Computed values

* NaCl-type calcium monosulfide, -1.2% uniaxial strain along [001]: GLLB-SC theoretical minimum vertical band gap 5.271 eV; vs observed: unstrained CaS (Fm-3m): smallest direct gap 5.3 eV
* T2-MgAl2C2 [P-3m1, No. 164], +1.6% biaxial strain in the (11-20) plane: PBE+D3(BJ) theoretical minimum vertical band gap 2.916 eV